| compound | symmetry | functional | result |
|---|---|---|---|
| strontium hafnium titanium oxide (Sr₃HfTi₂O₉) | P3̄m1, No. 164 | r²SCAN with spin–orbit coupling | valence-band spin-splitting energy 0.00 meV; spin-splitting coefficient α_VB 0.00 eV Å; conduction-band split-off energy 0.057 eV; spin-splitting energy ΔE (CB) 0.00 meV; conduction-band spin-splitting coefficient α 0.00 eV Å |
| C₁₄H₁₇N₃O₃ | P1̄, No. 2 | r²SCAN with spin–orbit coupling | valence-band spin-splitting energy 0.00 meV; spin-splitting coefficient α_VB 0.00 eV Å; spin-splitting energy ΔE (CB) 0.00 meV; conduction-band spin-splitting coefficient α 0.00 eV Å |
| La4 S4 Te3 | C2/m, No. 12 | r²SCAN with spin–orbit coupling | valence-band spin-splitting energy 0.00 meV; spin-splitting coefficient α_VB 0.00 eV Å; spin-splitting energy ΔE (CB) 0.00 meV; conduction-band spin-splitting coefficient α 0.00 eV Å |
| BiCdO3 | R3 | r²SCAN with spin–orbit coupling | valence-band spin-splitting energy 4 meV; spin-splitting energy ΔE (CB) 9 meV; conduction-band spin-splitting coefficient α 0.10 eV Å |